[r²SCAN+rVV10] SrRuO₃ (100) [Pnma]/BP (110) [F4̄3m] interface: shortest interatomic distance across the interface = 1.42 Å, interface dipole = -0.511 eV
[r²SCAN+rVV10] WS₂ (0001) [P6₃/mmc]/Nb₂O₅ (100) [C2/c] interface: interfacial work of separation = 0.393 J/m², shortest interatomic distance across the interface = 2.99 Å, interface dipole = -0.306 eV
[r²SCAN+rVV10] YAlO₃ (100) (orthorhombic perovskite structure) with a Ru (0001) overlayer: equilibrium interface separation deq = 2.07 Å
[r²SCAN+rVV10] V₃B₂ (100) [P4/mbm]/ZnF₂ (101) [P4₂/mnm] interface: shortest interatomic distance across the interface = 1.92 Å, interface dipole = -1.16 eV